Computed values

1. reaction H₂O₂ + GeH(OH)(SiH₃)₂ → H₂O + GeH(OOH)(SiH₃)₂ in aqueous solution, pure water as a continuum only, non-dissociated solutes at 1 mol/L: DLPNO-CCSD(T)/CBS//B3LYP-D4 plus ωB97M-V/SMD solvation (remark: checked against only a few measurements) Gibbs energy of reaction at 25 °C 1.5 kJ/mol